Computed values

β-manganese dioxide was studied in r²SCAN+rVV10, where its volumetric mass density equals 5.29 g/cm3 and its E_coh per atom equals 5.13 eV per atom. In experiments on it, the density is 5.03 g/cm³ (pyrolusite, 298 K) and the cohesive energy is 4.4716 eV per atom (tetragonal, 0 K).
Mn2BaO4 in Ama2 was studied in r²SCAN+U+rVV10, where its volumetric mass density equals 5.70 g/cm3 and its decomposition energy (negative if stable) equals 85 meV atom⁻¹.